First-principles data

Compound & Space group & System & expt. & Functional & Remark & Result \\
\hline
Cu$_{3}$SrO$_{3}$ & Amm2 & - & - & DFT-r2SCAN & - & E$_{f}$ -1.23 eV per atom \\
Na₂CoSn₅ & #5 & - & - & DFT-r2SCAN & - & theoretical density 5.57 g/cc; atomization energy per atom 2.90 eV per atom; total density of states (TDOS) at E$_{F}$ 0.217 per eV per atom \\
β-Yb$_{2}$Si$_{2}$O$_{7}$ & - & - & - & DFT-HSE06 & - & theoretical VBM–CBM gap 4.80 eV \\
LaAl4Si3 & R-3m & - & - & DFT-PBEsol & - & theoretical density 3.43 g/cc; total density of states (TDOS) at E$_{F}$ 0.42 per eV per atom \\
LuMgTiH7 & P21/c & - & - & r2SCAN+rVV10 & - & E$_{f}$ -0.49 eV per atom \\
TaN$_{2}$ & C2/m & - & - & DFT-r2SCAN & - & V/N 13.7 Å³ per atom \\
VCrKOS$_{2}$ & Imma & - & - & a test of r2SCAN's magnetic order (no splitting calculated) & not an altermagnet, but too close in energy to one to be ranked & average altermagnetic spin splitting (HSE06) 0.000 eV \\
Mn$_{3}$MoC & Pm$\bar{3}$m & - & - & DFT-r2SCAN & - & G 138 GPa; modulus of elasticity in tension 338 GPa \\
YBiCoO₄(O₂) & #2 & - & - & r2SCAN+U+rVV10 & - & V/N 12.0 Å³ per atom \\
Y$_{4}$B$_{3}$ & Pmma & - & - & PET-OMat, harmonic, on a structure that the potential relaxed and DFT didn't & - & frequency of the softest zone-centre optic mode with a machine-learning interatomic potential (negative when imaginary) 14 cm-1; ω$_{max}$(Γ) (MLIP, no LO-TO splitting) 700 cm-1; lowest cell-doubling zone-boundary phonon frequency (MLIP, imaginary modes shown as negative) 6 cm-1; MLIP minimum phonon frequency ω$_{min}$ (negative if imaginary, otherwise 0) 0 cm-1; phonon ω$_{max}$ (MLIP) 700 cm-1; average vibrational frequency calculated with a machine-learned force field 290 cm-1 \\
Sb$_{2}$TeS$_{2}$O$_{14}$ & C2/m & - & - & r2SCAN+rVV10 & - & incompressibility 44 GPa \\
Ti$_{3}$MgO$_{4}$ & P$\bar{1}$ & - & - & r2SCAN+U & - & theoretical min. direct gap 0.77 eV \\
TiP$_{3}$N$_{6}$ & C2/c & - & - & r2SCAN+rVV10 & - & decomposition energy (negative if stable) 32 meV atom⁻¹; atomization energy per atom 5.20 eV per atom; total density of states (TDOS) at E$_{F}$ 0.10 per eV per atom \\
Ta$_{2}$Zr$_{3}$Nd & C2/m & - & - & DFT-r2SCAN & - & V/N 23.3 Å³ per atom \\
ZrHf$_{2}$FeN$_{5}$ & Cm & - & - & DFT-r2SCAN & - & V/N 12.0 Å³ per atom \\
Pd$_{5}$CoGe$_{3}$ & Amm2 & - & - & DFT-r2SCAN & - & G 40 GPa; modulus of elasticity in tension 111 GPa \\
MgCaO$_{2}$ & P2$_{1}$/c & - & - & DFT-r2SCAN & - & E$_{f}$ -3.02 eV per atom \\
ZrSc$_{3}$N$_{4}$ & P6$_{3}$/mmc & - & - & DFT-r2SCAN & - & E$_{f}$ -2.11 eV per atom \\
NaCl-type BaSe & - & - & bulk modulus = 39.6 GPa (298 K, isothermal) & r2SCAN+rVV10 & - & incompressibility 41 GPa \\
Al2Mo4O9 & P-3c1 & transition: Néel & - & HSE06 fit to orders & - & molecular-field Néel point (HSE06 fit to ordered spin states) 2898 K; Curie-Weiss temperature from HSE06 energy mapping -3276 K; magnon bandwidth from HSE06 energy mapping 508 meV; magnon speed from a fit to HSE06 energies of magnetic configurations 152.1 km/s \\
Bi$_{4}$Se$_{5}$ & P4/mmm & - & - & r2SCAN+rVV10 & - & theoretical VBM–CBM gap 0.00 eV \\
TcMoBa$_{2}$O$_{6}$ & Fm$\bar{3}$m & j: 0.62, double counting: following, bands: r2scan, kelvin: 600 & - & r2SCAN+DMFT at 600 K with J = 0.62 eV, paramagnetic & - & DMFT gap in the paramagnetic phase 0.0 eV; max. local √⟨m_z²⟩ (DMFT) 2.46 μB \\
Cu$_{2}$TaCaAs$_{3}$ & P222$_{1}$ & - & - & DFT-r2SCAN & - & E$_{f}$ -0.51 eV per atom \\
Bi$_{2}$Ba$_{2}$OSe$_{4}$ & C2/m & - & - & DFT-r2SCAN & - & theoretical VBM–CBM gap 1.57 eV \\
Ni3GaP3 & Imm2 & - & - & r2SCAN+rVV10 & - & E$_{f}$ -0.46 eV per atom \\
MnBaO$_{2}$ & C2/c & - & - & DFT-r2SCAN & - & E$_{f}$ -2.40 eV per atom \\
SrGe4 & R-3m & (10-11) surface & - & DFT-r2SCAN & - & surface energy γ 0.69 J m-2 \\
Co6Ir & P-3m1 & - & - & DFT-r2SCAN & - & maximum local moment m$_{max}$ 2.00 μB; magnetisation μ$_{0M}$ 1.74 T; abs((N_↑ − N_↓)/(N_↑ + N_↓)) at E$_{F}$ 65 %; FM stabilisation energy against the most favourable competing order 56 meV per magnetic atom \\
Rh$_{5}$As$_{2}$ & R$\bar{3}$ & - & - & r2SCAN+rVV10 & - & theoretical density 10.25 g/cc; decomposition energy (negative if stable) 123 meV atom⁻¹; atomization energy per atom 5.36 eV per atom; total density of states (TDOS) at E$_{F}$ 0.50 per eV per atom \\
Sc$_{2}$B$_{3}$N$_{5}$ & P2$_{1}$ & - & - & DFT-r2SCAN & - & theoretical min. direct gap 0.51 eV \\
In9C20F15 & P1 & no spin & - & r2SCAN+rVV10 & - & V/N 14.1 Å³ per atom \\
LaAu2InO4 & P-1 & - & - & DFT-r2SCAN & - & theoretical density 9.46 g/cc \\